Computed values

CN on hydroxylated α-cristobalite SiO2(101) with 4.9 Q3 silanols per nm², coverage 0.61 per nm², reacted: CHNO (with OH from the surface, on Si) by HSE06-D3//r²SCAN+rVV10 (remark: the same calculation in r2SCAN+rVV10 missed its lab check; other products may be lower) -> adsorption energy with surface reaction, referenced to the gas-phase molecule (exothermic negative) -1.88 eV
acetylacetone (enol) adsorbed on Si(110), with one H on each top Si atom, coverage 0.80 per nm², reacted: C5H9O2 (with H from the surface, on Si), 1 C-H bond opened and 1 C-H bond formed by HSE06-D3//r²SCAN+rVV10 (remark: not checked against measurements; other products may be lower) -> adsorption energy with surface reaction, referenced to the gas-phase molecule (exothermic negative) -1.12 eV
acetic acid adsorbed on bare monoclinic HfO2(-111), coverage 0.76 per nm², reacted: split into C2H3O2 (on Hf) and H (on O), 1 O-H bond opened by rev-vdW-DF2//r²SCAN+rVV10 (remark: other products may be lower) -> adsorption energy with surface reaction, referenced to the gas-phase molecule (exothermic negative) -2.60 eV